DFT results

fluorinated m-HfO2(-111) with 18.3 F/nm², reaction Hf* + 4 F* + 4 HBr(g) → Hf vacancy + HfBr4(g) + 4 HF(g) at a top Hf atom (originally bonded to 6 F; already out on the surface, 6.3 Å from its lattice site), in a rebuilt form of the surface, 1.31 nm² cell / ωB97M-V//r²SCAN+rVV10 (remark: r2SCAN+rVV10 missed its lab check on which materials etch; the surface has many rebuilt forms, and lower ones may exist; the surface is metastable, as it has a lower form) / overall reaction energy per atom removed: 3.36 eV
a-In–Ga–Zn–O with cation ratio In:Ga:Zn = 4:1:1, O atom (bonded to 2 In and 2 Ga; 2.88 Å from the defect) at an O vacancy (charge +2; the missing O was bonded to 2 In and 1 Ga; nearest metals In at 2.5 Å, Ga at 2.6 Å, In at 2.6 Å, In at 3.2 Å and In at 3.5 Å) / DFT-r2SCAN (remark: not checked against measurements; a learned potential made the glass; without the cell's charged background, about 0.2 eV higher per unit of positive charge; with the core hole its sign may differ) / initial-state O 1s binding-energy shift (relative to its element's mean in the defect-free film): 0.53 eV / initial-state O 1s binding-energy shift (relative to the same atom without the defect): 0.12 eV